Simulation summary

## Au5CuSn4, film, in (110) orientation,, thickness ≈ 12 Å, In substituted for the outermost Sn
DFT (r2SCAN) results
electronic DOS in a window of about ±0.2 eV centered on the Fermi energy: 0.381 states/eV per atom

## Al6Cu2RuW (010) (Amm2), 8.5 Å thick
DFT-PBEsol results
E_surf: 1.54 J/m^2

## C40 Si2Ti (0001) (P6222), 10.9 Å thick
DFT (LDA) results
electronic DOS in a window of about ±0.2 eV centered on the Fermi energy: 0.482 states/eV per atom

## CuNiRhTa (I-4m2)
rMS-RPBEl results
electronic DOS in a window of about ±0.2 eV centered on the Fermi energy: 0.455 states/eV per atom
mean carrier speed at the Fermi energy: 4.756 10⁵ m/s

## TlCuMnSe2 (I-4m2), neutral Cu vacancy, 25-atom cell, from the pure elements
optB88-vdW results
remark: not the ground state; doubtful: it includes the strain energy of another functional's geometry
ΔEf: -0.05 eV

## Co2AgS4 (I41/amd), Pb substituting for Ag, 1 in 4
AM05 results
remark: doubtful: it includes the strain energy of another functional's geometry
substitution energy E_sub: 0.31 eV

## hexagonal perovskite Ba5Nb4O15
hybrid DFT (HSE06) results
formation energy per atom: -3.02 eV/atom

## Ga2HfTi2 (100) (P4/mbm), 7.2 Å thick
HISS results
computed band gap: 0.00 eV

## GeNi2 (P-62m), As(Ge) (site 1 of 2), 1 of 9 replaced
DFT-PBEsol results
substitution energy E_sub: 0.10 eV

## CaPb4S5 (100) (Immm), 8.3 Å thick
DFT-PBEsol results
E_surf: 0.47 J/m^2

## Au5Cu (P-62m), neutral O interstitial, 36-atom cell
DFT-PBEsol results
remark: doubtful
electronic DOS in a window of about ±0.4 eV centered on the Fermi energy: 0.343 states/eV per atom

## Pb4S3Se (Pmmm), Te substituting for Se, 1 in 4
hybrid DFT (HSE06) results
computed largest spacing between adjacent energy levels near the Fermi level: 0.831 eV
computed energy of the lowest unoccupied state relative to the highest occupied state: 0.831 eV